Calculated properties

When Ag$_{5}$NiSn$_{2}$ (Pmm2) (under uniaxial strain of +2% in the [100] direction) is calculated with PET-OMat-S (machine-learned potential), the strain energy is 1.387 meV/atom and the uniaxial stress (tension positive) is 1.195 GPa.

We ran PET-OMat-S (machine-learned potential) on Hf$_{2}$TiVN$_{4}$ (P4mm) (under uniaxial strain of -1.2% in the [100] direction) and found that its strain energy is 1.757 meV/atom and its uniaxial stress (tension positive) is -4.289 GPa.